Relaxed structures from a DFT study of one H2 molecule in amorphous As2Se3

They can include metastable forms, forms that only their symmetry keeps from distorting, and reference structures, such as a clean host or a free molecule. Many lattices were held, and may come from another functional. Learned potentials proposed many of the starting structures, and made any amorphous part.

A cell of the film with one added H2 (42 As, 2 H and 63 Se atoms), relaxed in r2SCAN+rVV10:
107
Lattice="14.635 -0.0197 0.0833 -0.0248 14.6683 -0.4297 0.09 -0.4382 14.8518" pbc="T T T"
Se 7.466 5.98 -0.131
Se 5.594 12.107 -0.069
As 10.514 9.591 0.071
Se 2.36 13.593 0.43
Se 4.003 5.789 0.547
As 3.367 11.409 0.536
Se 11.918 11.475 0.538
Se 13.728 9.98 0.765
Se 7.627 0.5 1.064
As 6.964 10.668 1.336
As 9.256 13.482 1.298
As 10.438 1.923 1.752
Se 12.721 6.53 1.81
As 10.319 6.648 1.957
Se 12.523 3.118 2.083
Se 6.164 3.423 2.275
Se 0.992 7.926 2.263
Se 0.399 1.099 2.424
Se 10.132 9.033 2.402
As 1.966 14.105 2.743
As 13.351 8.673 2.776
Se 8.082 12.133 2.913
Se 0.54 12.152 2.941
Se 6.869 7.209 3.242
Se 10.587 0.083 3.344
As 7.123 1.419 3.262
Se 5.228 -0.061 3.455
Se 2.862 3.174 3.481
As 2.181 9.287 3.893
As 4.918 4.218 4.197
Se 10.23 5.752 4.191
Se 14.4 4.814 4.401
As 12.649 3.163 4.473
As 13.872 0.982 4.61
As 7.826 5.546 4.696
Se 12.405 11.989 4.832
Se 3.09 7.309 4.946
As 7.616 8.841 4.891
As 0.124 12.085 5.299
As 4.109 0.827 5.394
As 1.619 3.846 5.481
Se 5.68 10.014 5.643
Se 0.613 9.715 5.673
Se 5.689 2.633 5.875
Se 11.078 8.75 6.074
Se 0.718 1.748 6.251
Se 9.308 11.856 6.306
Se 4.944 13.659 6.338
As 9.654 2.687 6.548
Se 8.399 0.579 6.559
Se 7.814 7.104 6.579
As 3.995 8.635 6.752
As 11.485 10.995 6.825
As 11.945 0.077 7.04
As 12.433 5.55 7.457
As 9.734 13.901 7.577
As 12.672 7.972 7.706
Se 5.206 6.903 7.941
Se 8.38 4.098 8.062
Se 0.105 5.331 8.123
Se 11.321 2.151 8.181
Se 3.483 13.494 8.173
Se 13.406 13.914 8.312
As 3.626 4.241 8.384
As 6.783 2.402 8.766
Se 5.638 10.882 8.868
Se 3.148 6.455 9.214
As 7.62 9.527 9.177
Se 11.406 6.704 9.3
As 7.213 13.857 9.385
Se 2.138 2.658 9.532
As 14.507 3.41 9.657
As 9.241 11.306 9.91
As 4.914 0.186 10.032
Se 5.454 4.052 9.958
Se 1.771 9.642 10.084
As 11.852 13.826 10.183
Se 8.003 1.369 10.563
As 12.54 10.319 10.588
As 0.413 7.773 10.948
Se 7.692 6.445 11.07
Se 4.912 11.271 11.078
Se 6.825 8.639 11.251
Se 10.325 9.804 11.416
Se 8.009 12.772 11.384
Se 13.131 12.413 11.63
Se 12.599 1.187 11.669
As 3.51 9.369 11.702
Se 14.403 4.312 11.935
Se 10.231 4.63 11.988
Se 4.145 -0.244 12.25
As 2.04 4.973 12.254
Se 13.443 8.979 12.347
As 3.881 2.135 12.576
As 10.606 1.408 13.024
As 9.044 6.47 13.032
Se 1.569 7.238 12.997
Se 2.333 10.833 13.245
As 5.584 4.953 13.486
Se 6.016 2.601 13.602
Se 11.192 3.587 13.876
H 5.364 8.569 14.103
Se 8.516 10.225 14.286
H 4.918 8.028 14.37
Se 2.441 1.97 14.5
As 2.012 4.314 14.706
Se 11.541 0.168 14.853

A cell of the film with one added H2 (42 As, 2 H and 63 Se atoms), relaxed in r2SCAN+rVV10:
107
Lattice="14.635 -0.0197 0.0833 -0.0248 14.6683 -0.4297 0.09 -0.4382 14.8518" pbc="T T T"
Se 5.587 11.818 -0.207
As 10.569 9.554 0.06
Se 3.963 5.834 0.495
Se 11.936 11.456 0.55
Se 2.499 13.705 0.466
As 3.332 11.448 0.577
Se 13.756 9.976 0.801
Se 7.534 0.462 1.062
As 7.029 10.526 1.286
As 9.186 13.454 1.259
As 10.385 1.889 1.733
H 4.273 8.438 1.651
Se 12.723 6.516 1.775
As 10.327 6.609 1.979
Se 12.458 3.1 2.081
H 4.466 8.954 2.157
Se 6.13 3.432 2.274
Se 0.997 7.907 2.293
Se 0.384 1.122 2.407
Se 10.129 9.003 2.381
As 13.353 8.639 2.787
As 1.978 14.175 2.762
Se 8.039 12.075 2.863
Se 0.581 12.189 2.91
Se 10.527 0.039 3.311
As 7.121 1.438 3.255
Se 6.895 7.16 3.286
Se 5.262 -0.072 3.532
Se 2.858 3.166 3.485
As 2.168 9.288 3.927
As 4.904 4.227 4.207
Se 10.28 5.78 4.24
Se 14.373 4.786 4.377
As 12.613 3.144 4.472
As 13.845 0.971 4.582
As 7.881 5.526 4.747
Se 12.41 12.008 4.795
As 7.629 8.818 4.915
Se 3.064 7.314 4.995
As 0.126 12.12 5.262
As 4.124 0.846 5.443
As 1.589 3.827 5.474
Se 0.585 9.748 5.678
Se 5.687 9.999 5.654
Se 5.708 2.662 5.889
Se 11.079 8.768 6.064
Se 0.689 1.726 6.233
Se 9.32 11.878 6.267
Se 4.938 13.668 6.381
Se 8.405 0.6 6.553
As 9.659 2.707 6.559
Se 7.829 7.094 6.615
As 3.992 8.647 6.781
As 11.496 11.018 6.796
As 11.952 0.091 7.028
As 12.431 5.557 7.444
As 9.74 13.909 7.558
As 12.667 7.98 7.701
Se 5.19 6.904 7.966
Se 8.395 4.107 8.096
Se 0.101 5.334 8.114
Se 11.33 2.159 8.18
Se 3.477 13.501 8.218
Se 13.416 13.928 8.297
As 3.612 4.236 8.393
As 6.789 2.407 8.767
Se 5.621 10.902 8.889
Se 3.148 6.446 9.248
As 7.599 9.534 9.167
Se 11.4 6.706 9.288
As 7.23 13.861 9.382
Se 2.121 2.653 9.538
As 14.491 3.413 9.645
As 9.253 11.296 9.873
As 4.932 0.19 10.05
Se 5.447 4.047 9.956
Se 1.893 9.634 10.136
As 11.854 13.837 10.162
Se 8.008 1.374 10.566
As 12.573 10.339 10.566
As 0.449 7.808 10.947
Se 7.678 6.461 11.035
Se 4.977 11.282 11.126
Se 6.811 8.655 11.247
Se 10.353 9.795 11.369
Se 8.063 12.776 11.368
Se 13.131 12.434 11.618
Se 12.585 1.198 11.658
As 3.547 9.413 11.845
Se 14.369 4.328 11.918
Se 10.153 4.588 11.971
As 2.009 4.971 12.242
Se 4.193 -0.224 12.279
Se 13.487 9.028 12.341
As 3.907 2.154 12.572
As 10.585 1.391 13.006
As 9.03 6.478 12.995
Se 1.557 7.235 13.004
Se 2.294 10.898 13.297
As 5.555 5 13.446
Se 6.033 2.657 13.603
Se 11.139 3.575 13.866
Se 8.579 10.167 14.238
Se 2.448 1.984 14.483
As 1.984 4.316 14.687
Se 7.487 5.676 14.7
Se 11.51 0.149 14.836

A cell of the film with one added H2 (42 As, 2 H and 63 Se atoms), relaxed in r2SCAN+rVV10:
107
Lattice="14.635 -0.0197 0.0833 -0.0248 14.6683 -0.4297 0.09 -0.4382 14.8518" pbc="T T T"
Se 5.584 11.819 -0.243
As 1.983 4.8 -0.122
As 10.562 9.538 0.061
Se 4.026 5.943 0.523
Se 2.522 13.703 0.476
As 3.341 11.435 0.557
Se 11.922 11.443 0.558
Se 13.741 9.959 0.808
Se 7.506 0.448 1.066
As 6.981 10.499 1.258
As 9.148 13.429 1.258
As 10.358 1.864 1.761
Se 12.716 6.488 1.771
As 10.321 6.59 1.965
Se 12.439 3.065 2.096
Se 6.086 3.417 2.241
Se 0.986 7.88 2.26
Se 0.39 1.111 2.413
Se 10.137 8.982 2.382
As 13.343 8.61 2.787
Se 7.989 12.034 2.847
As 1.99 14.168 2.771
Se 0.599 12.178 2.896
As 7.106 1.454 3.249
Se 10.492 -0.005 3.32
Se 6.873 7.211 3.259
Se 2.844 3.169 3.496
Se 5.272 -0.079 3.582
As 2.185 9.267 3.863
As 4.895 4.237 4.187
Se 10.242 5.755 4.223
Se 14.355 4.777 4.395
As 12.605 3.123 4.486
As 13.851 0.958 4.59
As 7.833 5.548 4.711
Se 12.423 11.98 4.778
Se 3.098 7.308 4.945
As 7.623 8.845 4.906
As 0.14 12.092 5.246
As 4.129 0.871 5.473
As 1.577 3.825 5.488
Se 0.619 9.722 5.635
Se 5.684 10.027 5.648
Se 5.715 2.693 5.886
Se 11.091 8.745 6.069
Se 0.691 1.716 6.242
Se 9.328 11.866 6.231
Se 4.933 13.703 6.436
Se 8.394 0.598 6.548
As 9.665 2.697 6.551
Se 7.812 7.101 6.59
As 3.985 8.656 6.743
As 11.5 11.004 6.783
As 11.945 0.081 7.033
As 12.425 5.541 7.485
As 9.726 13.89 7.54
As 12.68 7.968 7.709
Se 5.186 6.931 7.949
Se 8.407 4.114 8.075
Se 11.325 2.145 8.183
Se 0.091 5.298 8.156
Se 3.459 13.533 8.261
Se 13.396 13.908 8.305
As 3.62 4.27 8.375
As 6.792 2.425 8.756
Se 5.59 10.912 8.876
As 7.564 9.537 9.145
Se 3.145 6.474 9.235
Se 11.404 6.723 9.312
As 7.229 13.869 9.368
Se 2.172 2.672 9.544
As 14.523 3.374 9.692
Se 5.46 4.08 9.937
As 9.23 11.286 9.856
As 4.951 0.215 10.079
Se 1.84 9.641 10.135
As 11.813 13.815 10.158
Se 8.01 1.381 10.553
As 12.534 10.316 10.574
H 0.998 0.002 10.723
Se 7.688 6.469 11.002
As 0.423 7.797 10.956
Se 4.942 11.289 11.111
Se 6.789 8.649 11.226
H 1.263 -0.282 11.362
Se 10.306 9.767 11.352
Se 8.052 12.774 11.353
Se 13.053 12.409 11.643
Se 12.518 1.177 11.672
As 3.511 9.422 11.828
Se 10.142 4.561 11.944
Se 14.421 4.262 11.977
As 2.046 4.981 12.266
Se 4.368 -0.172 12.361
Se 13.45 9.006 12.351
As 4.005 2.2 12.613
As 9.086 6.511 12.932
As 10.521 1.366 13.023
Se 1.543 7.24 13.011
Se 2.277 10.91 13.291
As 5.593 5.129 13.448
Se 6.141 2.799 13.574
Se 11.1 3.554 13.858
Se 8.563 10.132 14.233
Se 2.609 2.038 14.57
Se 7.541 5.805 14.676
Se 11.475 0.139 14.849

A cell of the film with one added H2 (42 As, 2 H and 63 Se atoms), relaxed in r2SCAN+rVV10:
107
Lattice="14.635 -0.0197 0.0833 -0.0248 14.6683 -0.4297 0.09 -0.4382 14.8518" pbc="T T T"
Se 5.579 11.882 -0.193
As 10.54 9.539 0.087
Se 4.015 5.92 0.516
Se 11.937 11.431 0.522
Se 2.468 13.684 0.461
As 3.335 11.437 0.573
Se 13.726 9.916 0.786
Se 7.542 0.455 1.047
As 6.98 10.547 1.289
As 9.188 13.448 1.26
As 10.386 1.889 1.734
Se 12.732 6.5 2.008
As 10.326 6.634 1.997
Se 12.449 3.125 2.086
Se 6.085 3.402 2.226
Se 0.978 7.914 2.332
Se 0.355 1.11 2.389
Se 10.135 9.025 2.426
As 1.952 14.168 2.753
As 13.351 8.698 2.852
Se 8.025 12.074 2.863
Se 0.571 12.173 2.901
As 7.099 1.435 3.232
Se 10.523 0.037 3.317
Se 6.828 7.247 3.252
Se 5.256 -0.096 3.538
Se 2.83 3.139 3.476
As 2.196 9.292 3.926
As 4.881 4.211 4.167
Se 10.16 5.729 4.218
Se 14.375 4.78 4.438
As 12.604 3.148 4.479
As 13.816 0.962 4.567
As 7.753 5.563 4.704
Se 12.401 11.96 4.779
As 7.593 8.863 4.91
Se 3.078 7.321 5.008
As 0.115 12.123 5.253
As 4.118 0.842 5.439
As 1.591 3.776 5.49
Se 0.636 9.773 5.701
Se 5.663 10.038 5.682
Se 5.698 2.666 5.864
Se 11.092 8.717 6.089
Se 0.68 1.671 6.22
Se 9.311 11.831 6.247
Se 4.932 13.678 6.403
Se 8.373 0.565 6.527
As 9.64 2.667 6.499
Se 7.785 7.115 6.588
As 3.988 8.657 6.803
As 11.49 10.982 6.788
As 11.926 0.056 6.985
As 12.429 5.53 7.511
As 9.716 13.874 7.525
As 12.696 7.955 7.725
Se 8.397 4.096 8.025
Se 5.198 6.915 7.976
Se 11.314 2.132 8.121
Se 0.103 5.282 8.154
Se 3.473 13.514 8.242
Se 13.396 13.921 8.262
As 3.627 4.244 8.373
As 6.791 2.407 8.736
Se 5.621 10.92 8.908
As 7.598 9.544 9.16
Se 3.149 6.441 9.254
Se 11.433 6.721 9.348
As 7.233 13.864 9.37
Se 2.165 2.624 9.506
As 14.527 3.351 9.677
Se 5.463 4.048 9.934
As 9.264 11.296 9.863
As 4.946 0.207 10.059
Se 1.942 9.633 10.119
As 11.822 13.825 10.114
Se 8.018 1.382 10.535
As 12.582 10.363 10.545
As 0.465 7.834 10.935
Se 7.668 6.457 10.98
Se 6.836 8.659 11.243
Se 5.009 11.288 11.157
Se 10.368 9.81 11.369
Se 8.086 12.79 11.354
Se 12.497 1.196 11.621
Se 13.122 12.463 11.585
Se 10.079 4.492 11.899
As 3.568 9.421 11.856
Se 14.425 4.234 11.958
Se 4.256 -0.182 12.309
As 2.041 4.976 12.251
Se 13.539 9.103 12.326
As 3.956 2.198 12.592
As 9.072 6.458 12.902
As 10.516 1.307 13.001
Se 1.552 7.238 12.995
H 12.314 6.269 13.215
Se 2.288 10.888 13.3
As 5.579 5.09 13.443
Se 6.101 2.752 13.564
Se 11.051 3.505 13.818
H 12.436 6.395 13.942
Se 8.55 10.148 14.256
Se 2.563 2.032 14.55
As 2.051 4.361 14.716
Se 7.534 5.768 14.659
Se 11.522 0.146 14.846

A cell of the film with one added H2 (42 As, 2 H and 63 Se atoms), relaxed in r2SCAN+rVV10:
107
Lattice="14.635 -0.0197 0.0833 -0.0248 14.6683 -0.4297 0.09 -0.4382 14.8518" pbc="T T T"
As 2.097 4.846 -0.084
Se 5.585 12.108 -0.072
As 10.532 9.716 0.103
Se 4.207 5.889 0.5
Se 11.957 11.567 0.624
Se 2.418 13.768 0.601
As 3.357 11.545 0.669
Se 13.715 10.004 0.815
Se 7.662 0.527 1.052
As 9.324 13.554 1.262
As 7.01 10.748 1.359
As 10.349 6.763 1.611
As 10.54 2.009 1.681
Se 12.746 6.535 1.823
Se 12.651 3.164 2.02
Se 5.972 3.272 2.102
Se 0.99 7.933 2.311
Se 10.111 9.04 2.409
Se 0.207 1.013 2.542
As 13.342 8.672 2.817
Se 0.594 12.084 2.948
Se 8.181 12.214 2.899
As 1.872 14.139 2.91
Se 6.576 7.419 2.95
As 7.069 1.432 3.228
Se 5.262 14.487 3.161
Se 10.675 0.173 3.281
Se 2.696 3.131 3.365
Se 9.838 5.423 3.546
As 4.777 4.2 3.994
As 2.204 9.244 3.963
As 7.499 5.642 4.29
As 12.605 3.375 4.415
Se 14.382 4.995 4.576
Se 12.325 11.708 4.637
As 7.336 8.967 4.671
As 13.757 1.171 4.766
Se 3.023 7.272 5.115
As 14.619 11.996 5.342
As 4.017 0.849 5.36
As 1.661 3.913 5.427
Se 0.638 9.709 5.734
Se 5.472 10.064 5.722
Se 5.525 2.739 5.796
Se 11.118 8.489 6.145
As 9.556 2.409 6.158
H 10.459 5.575 6.199
Se 7.715 7.15 6.2
Se 0.713 1.895 6.312
Se 9.231 11.55 6.292
Se 8.289 0.316 6.353
Se 4.819 13.721 6.393
As 11.759 14.448 6.429
As 11.467 10.789 6.702
H 10.315 5.601 6.936
As 3.904 8.63 6.916
As 9.562 13.675 7.464
As 12.93 5.54 7.599
Se 11.306 1.996 7.736
Se 8.345 3.895 7.664
As 12.847 7.97 7.755
Se 5.287 6.981 8.034
Se 13.267 13.796 8.191
Se 0.573 5.518 8.303
Se 3.424 13.513 8.282
As 6.814 2.238 8.516
As 3.765 4.366 8.503
Se 5.574 10.881 8.972
As 7.561 9.508 9.191
As 7.158 13.764 9.337
Se 11.79 6.65 9.445
Se 2.366 2.666 9.595
As 0.13 3.523 9.575
Se 3.587 6.491 9.688
Se 5.701 3.926 9.851
As 9.232 11.263 9.889
As 4.915 0.199 10.082
As 11.711 13.838 10.062
Se 8.141 1.273 10.274
Se 1.874 9.726 10.254
As 12.517 10.359 10.601
Se 7.768 6.451 10.995
As 0.435 7.884 11.041
Se 5.013 11.282 11.229
Se 6.839 8.613 11.288
Se 10.31 9.774 11.411
Se 8.06 12.796 11.35
Se 12.462 1.244 11.46
Se 12.987 12.505 11.593
Se 10.342 4.659 11.873
Se 14.558 4.224 11.981
As 3.53 9.464 11.952
Se 4.212 -0.196 12.327
As 2.122 5.073 12.324
Se 13.457 9.113 12.412
As 4.005 2.192 12.611
As 9.175 6.515 12.913
As 10.583 1.458 12.969
Se 1.504 7.288 13.114
As 5.744 4.995 13.405
Se 2.311 10.981 13.397
Se 6.198 2.643 13.522
Se 11.292 3.619 13.762
Se 8.524 10.291 14.284
Se 2.621 2.069 14.58
Se 7.725 5.576 14.63
Se 11.612 0.236 14.769

A cell of the film with one added H2 (42 As, 2 H and 63 Se atoms), relaxed in r2SCAN+rVV10:
107
Lattice="14.635 -0.0197 0.0833 -0.0248 14.6683 -0.4297 0.09 -0.4382 14.8518" pbc="T T T"
As 2.014 4.829 -0.083
Se 5.564 12.028 0.029
As 10.551 9.65 0.074
Se 4.112 5.884 0.536
Se 12.01 11.48 0.603
Se 13.79 9.94 0.659
As 3.355 11.343 0.729
Se 2.353 13.536 0.8
Se 7.713 0.45 1.058
As 9.36 13.473 1.315
As 7.042 10.668 1.409
Se 12.779 6.449 1.621
As 10.37 6.659 1.592
As 10.632 1.91 1.719
Se 12.772 3.006 2.013
Se 5.957 3.195 2.05
Se 1.084 7.818 2.206
Se 10.195 8.948 2.376
As 13.429 8.567 2.624
Se 0.26 0.808 2.681
Se 6.719 7.399 2.989
Se 8.198 12.146 2.951
Se 0.403 11.861 3.121
As 1.8 13.844 3.112
Se 5.277 14.433 3.147
As 7.072 1.387 3.206
Se 10.718 0.08 3.336
Se 2.673 3.123 3.364
Se 9.93 5.344 3.574
As 4.785 4.172 3.932
As 2.129 9.12 3.974
As 7.568 5.541 4.263
As 12.646 3.283 4.403
Se 14.359 4.943 4.64
H 11.894 7.002 4.766
As 7.508 8.855 4.773
As 13.812 1.108 4.887
Se 12.18 11.413 4.877
Se 3.164 7.181 5.005
H 12.466 7.422 5.007
As 4.021 0.821 5.321
As 1.677 3.908 5.439
As 14.485 11.63 5.528
Se 0.464 9.292 5.706
Se 5.621 10.001 5.717
Se 5.5 2.737 5.765
As 9.522 2.532 6.165
Se 7.75 6.947 6.242
Se 8.258 0.449 6.368
Se 0.777 1.887 6.383
Se 9.079 11.721 6.409
Se 4.825 13.722 6.393
As 11.726 -0.21 6.841
As 3.941 8.607 6.795
As 11.257 10.995 7.081
Se 10.61 8.694 7.162
As 9.495 13.849 7.535
Se 11.345 2.053 7.645
Se 8.396 4.003 7.748
As 12.634 5.609 7.714
Se 5.226 6.983 8.04
Se 0.345 5.443 8.232
As 12.678 8.011 8.199
Se 13.252 13.917 8.181
Se 3.391 13.543 8.256
As 6.8 2.357 8.548
As 3.674 4.37 8.462
Se 5.53 10.91 8.991
As 7.498 9.519 9.21
As 7.112 13.838 9.339
Se 2.273 2.718 9.617
Se 3.406 6.528 9.555
As 14.641 3.477 9.686
Se 11.787 6.481 9.803
Se 5.592 3.997 9.865
As 9.164 11.274 9.906
As 11.684 13.843 10.037
As 4.86 0.25 10.055
Se 8.056 1.355 10.338
Se 1.86 9.754 10.255
As 12.447 10.409 10.588
Se 7.688 6.453 11.006
As 0.424 7.9 10.999
Se 4.964 11.309 11.245
Se 6.801 8.628 11.319
Se 8.001 12.839 11.345
Se 12.305 1.276 11.452
Se 10.264 9.832 11.456
Se 12.992 12.545 11.57
Se 10.14 4.503 11.926
As 3.523 9.453 11.938
Se 14.464 4.241 12.003
Se 4.176 -0.158 12.302
As 2.044 5.061 12.316
Se 13.419 9.118 12.349
As 3.947 2.224 12.599
As 9.111 6.466 12.917
As 10.49 1.345 13.049
Se 1.467 7.295 13.089
As 5.639 5.048 13.424
Se 2.323 10.928 13.446
Se 6.144 2.704 13.492
Se 11.162 3.532 13.822
Se 8.542 10.275 14.325
Se 2.574 2.058 14.569
Se 7.602 5.678 14.652
Se 11.643 0.132 14.777
